Calculated properties

At the r2SCAN level, tetragonal BaAl2Ge (space group P4mm, no. 99) shows a ρ of 4.13 g/cc, an energy relative to competing phases of 167 meV atom⁻¹, a cohesive energy per atom of 3.56 eV atom⁻¹ and a total density of states (TDOS) at EF of 0.30 per eV per atom.
At the r2SCAN level, tetragonal TiPt5Ge (space group P4/mmm, no. 123) shows a ρ of 16.56 g/cc, a cohesive energy per atom of 6.04 eV atom⁻¹ and a total density of states (TDOS) at EF of 0.185 per eV per atom.
According to r2SCAN+U, monoclinic Mg4W2O9 (space group C2/c, no. 15) has a ρ of 6.30 g/cc and an energy relative to competing phases of 64 meV atom⁻¹.
At the r2SCAN level, monoclinic CeScCdH7 (space group C2/m, no. 12) shows a ρ of 5.10 g/cc, an energy relative to competing phases of 82 meV atom⁻¹, a cohesive energy per atom of 2.96 eV atom⁻¹ and a total density of states (TDOS) at EF of 0.29 per eV per atom.
At the r2SCAN+rVV10 level, monoclinic V2SiSe5 (space group C2/m, no. 12) shows a ρ of 4.97 g/cc, an energy relative to competing phases of 61 meV atom⁻¹, a cohesive energy per atom of 4.28 eV atom⁻¹ and a total density of states (TDOS) at EF of 0.13 per eV per atom.
At the r2SCAN level, Hf3SiO8 (space group I-42m) shows a ρ of 9.07 g/cc, an energy relative to competing phases of 58 meV atom⁻¹ and a cohesive energy per atom of 7.44 eV atom⁻¹.
According to r2SCAN, orthorhombic TaGe (space group Cmcm, no. 63) has a ρ of 12.59 g/cc, a cohesive energy per atom of 5.97 eV atom⁻¹ and a total density of states (TDOS) at EF of 0.55 per eV per atom.
At the r2SCAN level, rhombohedral Mg3B2Te6 (space group R-3c, no. 167) shows a ρ of 3.71 g/cc, an energy relative to competing phases of 348 meV atom⁻¹ and a cohesive energy per atom of 3.07 eV atom⁻¹.
At the r2SCAN+U level, monoclinic ErNi2ScO5 (space group P2_1/c, no. 14) shows a ρ of 7.09 g/cc and an energy relative to competing phases of 35 meV atom⁻¹.
At the r2SCAN level, orthorhombic Zr2TiN4 (space group Pnma, no. 62) shows a ρ of 5.89 g/cc, an energy relative to competing phases of 84 meV atom⁻¹ and a cohesive energy per atom of 6.72 eV atom⁻¹.
At the r2SCAN+rVV10 level, monoclinic Mg3Sb2As4 (space group C2/c, no. 15) shows a ρ of 4.05 g/cc, an energy relative to competing phases of 123 meV atom⁻¹ and a cohesive energy per atom of 2.91 eV atom⁻¹.
According to r2SCAN, modified-fluorite RuO2 (spin polarisation off) has a ρ of 7.80 g/cc, a cohesive energy per atom of 5.11 eV atom⁻¹ and a total density of states (TDOS) at EF of 0.452 per eV per atom. In the lab, RuO2 (P42/mnm) shows a density of 7.06 g/cm³ and a cohesive energy of 5.02 eV per atom (heats of formation).
According to r2SCAN, hexagonal Ba3Cu2Ga (space group P6_3/mcm, no. 193) has a ρ of 4.46 g/cc, an energy relative to competing phases of 13 meV atom⁻¹, a cohesive energy per atom of 2.97 eV atom⁻¹ and a total density of states (TDOS) at EF of 0.65 per eV per atom.
At the r2SCAN+rVV10 level, monoclinic Cr2CuAs2 (space group P2_1/m, no. 11) shows a ρ of 6.80 g/cc and a total density of states (TDOS) at EF of 0.31 per eV per atom.
According to r2SCAN+rVV10, Co3AsP (space group P1) has a ρ of 7.77 g/cc, an energy relative to competing phases of 173 meV atom⁻¹, a cohesive energy per atom of 4.51 eV atom⁻¹ and a total density of states (TDOS) at EF of 0.39 per eV per atom.
According to r2SCAN, monoclinic InGe3N3 (space group Pm, no. 6) has a ρ of 5.74 g/cc, an energy relative to competing phases of 69 meV atom⁻¹, a cohesive energy per atom of 4.11 eV atom⁻¹ and a total density of states (TDOS) at EF of 0.09 per eV per atom.
According to r2SCAN, MgHfZn2 (space group R3m) has a ρ of 7.79 g/cc, an energy relative to competing phases of 23 meV atom⁻¹, a cohesive energy per atom of 2.95 eV atom⁻¹ and a total density of states (TDOS) at EF of 0.41 per eV per atom.
At the r2SCAN level, tetragonal CaCdVO3Te (space group P4/nmm, no. 129) shows a ρ of 5.70 g/cc, an energy relative to competing phases of 355 meV atom⁻¹, a cohesive energy per atom of 4.63 eV atom⁻¹ and a total density of states (TDOS) at EF of 0.38 per eV per atom.
At the r2SCAN+rVV10 level, orthorhombic Cu2Se3 (space group Pnnm, no. 58) shows a ρ of 5.96 g/cc, an energy relative to competing phases of 41 meV atom⁻¹, a cohesive energy per atom of 3.40 eV atom⁻¹ and a total density of states (TDOS) at EF of 0.55 per eV per atom.
At the r2SCAN level, ZnAl2Se4 (space group P-42m) shows a ρ of 4.08 g/cc, an energy relative to competing phases of 274 meV atom⁻¹, a cohesive energy per atom of 3.40 eV atom⁻¹ and a total density of states (TDOS) at EF of 0.04 per eV per atom. Experiment gives ZnAl2Se4 (chalcopyrite type, I-4) a density of 4.37 g/cm³.
According to PBEsol, rhombohedral Ga2Ge7 (space group R-3m, no. 166) has a ρ of 5.31 g/cc and a total density of states (TDOS) at EF of 0.06 per eV per atom.
According to r2SCAN, orthorhombic MgMn4Ge3 (space group Cmmm, no. 65) has a ρ of 6.13 g/cc, an energy relative to competing phases of 149 meV atom⁻¹, a cohesive energy per atom of 3.36 eV atom⁻¹ and a total density of states (TDOS) at EF of 0.32 per eV per atom.
At the r2SCAN level, KMoO2 (space group P-1) shows a ρ of 5.32 g/cc, an energy relative to competing phases of 247 meV atom⁻¹ and a cohesive energy per atom of 4.79 eV atom⁻¹.
At the r2SCAN+U level, orthorhombic Li2Mn2GeO5 (space group Cmc2_1, no. 36) shows a ρ of 3.96 g/cc and an energy relative to competing phases of 71 meV atom⁻¹.
At the r2SCAN level, cubic MgHf3Mo (space group P2_13, no. 198) shows a ρ of 10.75 g/cc, an energy relative to competing phases of 263 meV atom⁻¹, a cohesive energy per atom of 5.07 eV atom⁻¹ and a total density of states (TDOS) at EF of 1.16 per eV per atom.
At the r2SCAN+U level, monoclinic MgNiZrO4 (space group P2, no. 3) shows a ρ of 5.25 g/cc and an energy relative to competing phases of 38 meV atom⁻¹.
At the r2SCAN+U level, SrLa2MnO6 (space group Cmcm) shows a ρ of 5.78 g/cc.
At the r2SCAN+rVV10 level, orthorhombic MgC (space group Pma2, no. 28) shows a ρ of 1.86 g/cc, an energy relative to competing phases of 42 meV atom⁻¹, a cohesive energy per atom of 4.72 eV atom⁻¹ and a total density of states (TDOS) at EF of 0.23 per eV per atom.
According to r2SCAN, monoclinic In2Ge (space group P2_1/m, no. 11) has a ρ of 6.06 g/cc, a cohesive energy per atom of 2.81 eV atom⁻¹ and a total density of states (TDOS) at EF of 0.32 per eV per atom.
At the r2SCAN level, orthorhombic Re2Si (space group Pbam, no. 55) shows a ρ of 16.11 g/cc, an energy relative to competing phases of 7 meV atom⁻¹, a cohesive energy per atom of 6.83 eV atom⁻¹ and a total density of states (TDOS) at EF of 0.43 per eV per atom.
At the r2SCAN+rVV10 level, YAl3Se6 (space group P-1) shows a ρ of 4.25 g/cc, an energy relative to competing phases of 25 meV atom⁻¹ and a cohesive energy per atom of 4.45 eV atom⁻¹.
At the r2SCAN+U level, monoclinic La2FeVO6 (space group P2_1/c, no. 14) shows a ρ of 6.54 g/cc and an energy relative to competing phases of 7 meV atom⁻¹.